Task: estimate the rVV10 result for urea (CH₄N₂O) (P = 1 GPa).
Answer: mean electron effective mass 0.74 electron masses

Task: estimate the WC result for MgC2 (I4/mmm) (remark: without LO-TO splitting).
Answer: highest zone-center phonon frequency 1863 cm⁻¹

Q: What does sX-LDA give for tetragonal Zn₂SiSe₄ (I4̄2d)?
A: The calculated band gap is 1.96 eV.

Q: What does r2SCAN give for monoclinic ordered Mg₀.₆Zn₀.₄Te (Cm) (remark: doubtful: it includes the strain energy of another functional's geometry)?
A: The formation energy is -0.85 eV per atom.